- Ag2HgSnSe3Te in Cm: HSE06 hybrid DFT calculated energy band gap 0.4 eV
- ordered K<sub>0.5</sub>Na<sub>0.5</sub>Sr<sub>0.5</sub>Ca<sub>0.5</sub>I<sub>3</sub> in R3, no. 146, -1% uniaxial strain parallel to [11-20]: HSEsol calculated energy band gap 4.9 eV
- TaWMoCo<sub>5</sub> in Amm2, no. 38: GGA-PBEsol calculated energy band gap 0.0 eV
- Sn<sub>8</sub>Si<sub>7</sub>C in R3m, no. 160, under an applied pressure of 4 GPa: HSE06 hybrid DFT calculated energy band gap 0.0 eV